First-principles data

Crystal & Symmetry & Functional & Result \\
\hline
RbSnSeS2 & P-1 & r2SCAN+rVV10 & hole mass along an axis tilted 2° from [111] 0.74 m_e; hole mass along an axis tilted 14° from [1−11] 4.0 m_e; hole mass 19° off the a-axis 5.5 m_e \\
RbKBi2S4 & C2 & r2SCAN+rVV10 & hole mass 20° off the a-axis 1.3 m_e; effective hole mass parallel to b 1.9 m_e; valence-band hole effective mass at an angle of 20° to the reciprocal axis c* 5.2 m_e \\
NaBiP4O12 & P21/c & DFT-r2SCAN & valence-band hole effective mass at an angle of 18° to the reciprocal axis c* 12 m_e; effective hole mass parallel to b 12 m_e; hole mass 18° off the a-axis 40 m_e \\
SrAg(HF2)F4 & P-1 & DFT-r2SCAN & effective hole mass parallel to b 3.1 m_e; hole mass 4° off the a-axis 44 m_e \\
C20H16Cl4 & P-1 & r2SCAN+rVV10 & hole effective mass at 34° from the a* axis 4.5 m_e; hole mass along an axis tilted 19° from [110] 8.7 m_e; hole mass along an axis tilted 21° from [01−1] 26 m_e \\
La(CN2)Cl & P21/m & DFT-r2SCAN & hole mass 5° off the a-axis 2.0 m_e; effective hole mass parallel to b 6.3 m_e; valence-band hole effective mass at an angle of 5° to the reciprocal axis c* 20 m_e \\
Ca5Sn2As6 & Pbam & r2SCAN+rVV10 & effective hole mass parallel to b 0.23 m_e; m_h* along a 0.57 m_e; hole mass parallel to the c-axis 0.66 m_e \\
Li3PS4 & Pmn21 & DFT-r2SCAN & m_h* along a 1.4 m_e; effective hole mass parallel to b 1.8 m_e; hole mass parallel to the c-axis 2.6 m_e \\
Cu5O2(SeO3)2Cl2 & P21/c & DFT-r2SCAN & hole mass 8° off the a-axis 7.7 m_e; valence-band hole effective mass at an angle of 8° to the reciprocal axis c* 24 m_e; effective hole mass parallel to b 31 m_e \\
CrVS3 & P21/m & DFT-r2SCAN & effective hole mass parallel to b 2.2 m_e; hole effective mass at 24 degrees from the crystallographic c direction 4.2 m_e; hole effective mass at 24° from the a* axis 12 m_e \\
CsBiSe2 & R3m & r2SCAN+rVV10 & m_h* (ab plane) 1.3 m_e; hole mass parallel to the c-axis 4.2 m_e \\
LaCuSe2 & P3m1 & r2SCAN+rVV10 & m_h* (ab plane) 0.56 m_e; hole mass parallel to the c-axis 1.2 m_e \\